crystal & symmetry & case & method & remark & result \\
\hline
KHgAs & No. 194 & holes in the valence band & r2SCAN + SOC & The undoped crystal's own electrons and holes change the coefficient by 10 μV/K or more up to 10²⁰ per cm³ at 300 K, up to 10²⁰ at 600 K and up to 10²⁰ at 900 K, and the second set's often at heavier doping and lower temperature too. Those values, of which some even have their sign reversed, hang on the gap, and on giving electrons and holes the same relaxation time. r2SCAN usually makes a gap too narrow & Seebeck coefficient at 300 K and a carrier concentration of 1e+19 cm⁻³ 8 uV/K \\
Ba3MgNb2O9 & P-3m1 & La on Ba's site, site 1a at 0 0 0, in the growth that favours it most & r2SCAN with HSE06 band edges & further charges may be stable & formation energy with the Fermi level at midgap -1.40 eV \\